According to HSE06, SrCd2TeO6 (Pc) has a calculated bandgap of 2.9 eV.
At the PBE level, Na4SiSe3S (P21) shows a crystal density of 2.81 g/cc, an E_compound − E_competing phases of 5 meV/atom and an atomisation energy per atom of 3.19 eV/atom.
At the r2SCAN level, SrCu3O4 (P4/mmm) shows a calculated bandgap of 0.0 eV.
According to HSE06, KNaLaTaO5 (P4/nmm) has a calculated direct band gap of 5.21 eV.